ordered Sr0.5Ca0.5TiN2 in P4mm / r2SCAN meta-GGA (remark: signs depend on the cell's orientation) / second-harmonic coefficient (d31) 4.08 pm/V / second-harmonic coefficient (d33) 0.81 pm/V
Sc2P3N7 in P-421m / r2SCAN meta-GGA (remark: signs depend on the cell's orientation) / second-harmonic coefficient (d14) -0.90 pm/V